1. WZrTe8 [P422]: DFT-LDA density of states within about 0.2 eV of the Fermi level 0.306 states/eV per atom
2. D022 Al3Hf [I4/mmm]: r²SCAN density of states within about 0.2 eV of the Fermi level 0.296 states/eV per atom, mean Fermi velocity 6.936 10⁵ m/s, shear modulus (Hill average) 93.64 GPa, Young's modulus (Hill average) 221.4 GPa, elastic constant C11 206.7 GPa, elastic constant C12 94.42 GPa
3. Nb: GGA-PBE density of states within about 0.2 eV of the Fermi level 1.536 states/eV per atom, mean Fermi velocity 5.531 10⁵ m/s
4. ZnGePAs [R3m]: GGA-PBE density of states within about 0.2 eV of the Fermi level 0.223 states/eV per atom, mean Fermi velocity 4.319 10⁵ m/s
5. rock-salt YSb, at the lattice parameters of YBi: GGA-PBE density of states within about 0.2 eV of the Fermi level 0.139 states/eV per atom, shear modulus (Hill average) 31.34 GPa, Young's modulus (Hill average) 76.82 GPa, elastic constant C11 109.9 GPa, elastic constant C12 15.06 GPa, elastic constant C44 23.60 GPa
6. NbWCN [P3m1], +0.75% biaxial strain in the (0001) plane: r²SCAN density of states within about 0.2 eV of the Fermi level 0.116 states/eV per atom
7. B27 TiSi, uniaxially strained by -1% along [001]: GGA-PBE density of states within about 0.2 eV of the Fermi level 0.301 states/eV per atom
8. HfZrSiTa [Pm]: r²SCAN+rVV10 density of states within about 0.2 eV of the Fermi level 0.842 states/eV per atom